* Co1 O3 Rb1 Yb1 (space group Cmcm, No. 63): r²SCAN+U mean electron mass 46.00 electron masses
* K3 O6 Rh1 Y2 (space group C2/m, No. 12): DFT (r2SCAN) electron density of states mass 8.8 m_e, effective density of conduction states at 300 K 6.5e+20 per cm³, distance to the next conduction band 0.00 eV, hole mass 9.4 m_e, hole density of states mass 13 m_e, effective density of valence states at 300 K 1.2e+21 per cm³
* Ba2 Ga5 Pt3 (space group Ibam, No. 72): DFT (r2SCAN) states at Fermi level with spin-orbit coupling 0.38 per eV per atom
* pyrochlore Nd2Ru2O7: DFT (r2SCAN) mean spins with what they induce (Ru) 1.85 μB
* Ba2ZnPaO6 (space group Fm-3m): hybrid DFT (HSE06) calculated band gap 0.0 eV
* Nb1 Rh3 Ti4 (space group P4/mmm, No. 123): DFT (r2SCAN) interband ε2 (3 eV) 20, interband ε2 (5 eV) 12
* Au1 Mo4 V5 (space group P4/mmm, No. 123): DFT (r2SCAN) states at Fermi level with spin-orbit coupling 0.65 per eV per atom
* NbWB2 (space group Pmc21): DFT (r2SCAN) electrons per atom (filled shells, Nb 4d) 4.2, band centre from the Fermi level (filled shells, Nb 4d) -3.84 eV, electrons per atom (filled shells, W 5d) 4.8, band centre from the Fermi level (filled shells, W 5d) -3.87 eV, electrons per atom (filled shells, B 2p) 2.5, band centre from the Fermi level (filled shells, B 2p) -5.34 eV